DFT results

RPBE on rescaled r²SCAN geometries gives (0001) cleavage through a layer of interstitial O in hexagonal Ru (#194) (3.95 O atoms/nm² (1 per 4 primitive surface cells), charge-neutral supercell, cleaved between atomic layers 2.13 Å apart) (remark: not checked against measurements) a change in relaxed ideal work of fracture per O atom (energy at the new surface minus that in the bulk, negative if embrittling) of -4.02 eV, a relative change in relaxed W_sep vs. the pure crystal of -51.0 % and a relaxed cleavage energy (sum over both faces) of 2.38 J/m².
scalar-relativistic r²SCAN predicts that the isolated neutral Kr–Lu diatomic system (lowest-energy electronic state found) has an energy separation of the two lowest-lying electronic configurations found at an internuclear distance of 3.25 Å of 0.07 eV, an energy separation of the two lowest-lying electronic configurations found at an internuclear distance of 3.5 Å of 0.06 eV and an energy separation of the two lowest-lying electronic configurations found at an internuclear distance of 3.75 Å of 0.04 eV.
HSE06 gives D022 NbAl3 (r2SCAN-relaxed structure) a specific Sharvin conductance, (001) plane of 0.0720 ×10¹⁵ S/m², a specific Sharvin conductance, (100) plane of 0.0758 ×10¹⁵ S/m², a specific Sharvin conductance, (110) plane of 0.0751 ×10¹⁵ S/m², a specific Sharvin conductance, (101) plane of 0.0794 ×10¹⁵ S/m² and a specific Sharvin conductance, (111) plane of 0.0779 ×10¹⁵ S/m².
transition-state theory on HSE06-D3(BJ)//r²SCAN+rVV10 gives the etch step (*Si)2(*SiH)SiH + Br2(g) → (*Si)2SiHBr + *SiHBr (Br2 breaking the Si-Si dimer bond) on Si(100)-(2×1) passivated with one H per dimer atom (two per dimer) (cell area 1.18 nm²) (remark: r2SCAN+rVV10 missed its lab check on barriers; a lower path may exist) a log10 of the pseudo-first-order rate constant in s⁻¹ per free site, from the gas at 1 Torr and 25 °C of -0.5, a log10 of the pseudo-first-order rate constant in s⁻¹ per free site, from the gas at 1 Torr and 250 °C of 0.7, a log10 of the pseudo-first-order rate constant in s⁻¹ per free site, from the gas at 1 Torr and 600 °C of 1.5, a lg(k/s⁻¹) at 25 °C, reactant already adsorbed of 3.3, a lg(k/s⁻¹) at 250 °C, reactant already adsorbed of 7.3 and a lg(k/s⁻¹) at 600 °C, reactant already adsorbed of 9.4.